Formula	Space group	Functional	Result
ordered GdAgTe₀.₅Se₁.₅	Cm	r2SCAN+rVV10	energy separation to the next valence band of the same spin 0.40 eV
Cu₂Ga₂Se₇Cl₈	C2/c	r2SCAN with spin–orbit coupling	SOC-induced valence-band spin splitting 0.00 meV; valence-band spin-splitting strength αv 0.00 eV Å; spin splitting ΔCB 0.00 meV; conduction-band spin-splitting constant α 0.00 eV Å
CsNp(SO₄)₂	P2₁/c	r2SCAN	energy above the convex hull 0.0 meV atom⁻¹; cohesive energy Ec 5.01 eV/atom; volumetric mass density 5.04 g/cm³; DFT+SOC formation energy -2.184 eV/atom
Cr₃TeO₈	P6₃mc	r2SCAN+U	NN Cr–O separation 1.88 angstrom; NN Te–O separation 1.91 angstrom